DFT results

r2SCAN predicts that Nb6AlBi [Pm-3] (on the lattice of Nb6InBi) has a D(E) averaged from about 0.2 eV below to about 0.2 eV above EF of 1.289 states/eV per atom.

r2SCAN+SOC gives intermetallic W5TaAl2 [No. 115] a D(E) averaged from about 0.2 eV below to about 0.2 eV above EF of 0.303 states/eV per atom.

SG4 predicts that intermetallic LaCu2In3 [No. 191] has a D(E) averaged from about 0.2 eV below to about 0.2 eV above EF of 0.371 states/eV per atom.

r2SCAN predicts that MgGaP (magnesium gallium phosphide) [No. 129] has a D(E) averaged from about 0.2 eV below to about 0.2 eV above EF of 0.358 states/eV per atom.

SCAN predicts that CoSi (cobalt monosilicide) [No. 62] ((001) plane strained biaxially by +2.4%) has a D(E) averaged from about 0.2 eV below to about 0.2 eV above EF of 0.606 states/eV per atom.

WC gives Bi2AsN [No. 123] (in the unit cell of Y2AsN) a D(E) averaged from about 0.2 eV below to about 0.2 eV above EF of 0.255 states/eV per atom and an average Fermi velocity of 6.259 10⁵ m/s.

HSE06 predicts that Nb2Mo4RhPt [Pmmm] has a D(E) averaged from about 0.2 eV below to about 0.2 eV above EF of 1.089 states/eV per atom.

r2SCAN predicts that intermetallic MgCuIn [No. 107] has a D(E) averaged from about 0.2 eV below to about 0.2 eV above EF of 0.261 states/eV per atom, a direction-averaged ωp of 7.367 eV, an intraband plasma frequency ωp (E ∥ ab) of 8.591 eV, an intraband plasma energy for polarisation parallel to the c axis of 3.900 eV, a bulk resistivity × MFP, directional mean of 11.87 10⁻¹⁶ Ω m² and a resistivity–mean free path product in the basal plane of 8.959 10⁻¹⁶ Ω m².